Simulation summary

| formula | space group | case | method | remark | result |
|---|---|---|---|---|---|
| hydroxylated anatase TiO2(001), with 4.7 terminal OH per nm² | - | surface Ti atom (bonded to 5 O, and to O of the adsorbate; 1.6 Å below the adsorbate-free surface's top heavy atom; Ti-O 1.85 to 2.04 Å, Ti-adsorbate O 2.01 Å) beside the adsorbed product of the step OH* + MeSO3H → O3SMe* + H2O, coverage 0.78 per nm² | r2SCAN on r2SCAN+rVV10 geometries | the real surface's full reconstruction is left out; the product may have lower forms | ground-state q_Bader(Ti) 2.35 e; QTAIM charge of Ti in the presence of the core hole, including the hole's charge 2.15 e |
| bare TiN (100) substrate | - | surface Ti atom (bonded to 5 N, and to F of the adsorbate; 0.1 Å below the adsorbate-free surface's top heavy atom; one of 4 alike) beside intact adsorbed TaF5, surface concentration Γ = 0.86 nm⁻² | r2SCAN on r2SCAN+rVV10 geometries | - | ground-state q_Bader(Ti) 1.85 e; QTAIM charge of Ti in the presence of the core hole, including the hole's charge 1.47 e |
| 4H-SiC | P63mc | Ti on Si's site next to interstitial O, 4H polytype, charge 0, on the C site with 4 Si at 1.88 to 1.90 Å and the Si site with 4 C at 1.88 to 1.89 Å, atom: Ti with 1 O at 1.91 Å and 4 C at 2.01 to 2.04 Å, part of the defect | r²SCAN | - | Ti Bader charge q (ground state) 1.79 e |
| clean (001)-oriented C54 TiSi2 surface | - | surface Ti atom (bonded to 8 Si, and to Br of the adsorbate; 0.1 Å above the adsorbate-free surface's top heavy atom; one of 2 alike) beside intact adsorbed TiBr4, surface concentration Γ = 0.64 nm⁻² | r2SCAN on r2SCAN+rVV10 geometries | the thin slab distorts; the surface is metastable, as it has a lower form; partly dissociated, with a bond stretched by over 18% | ground-state q_Bader(Ti) 1.31 e; QTAIM charge of Ti in the presence of the core hole, including the hole's charge 0.91 e |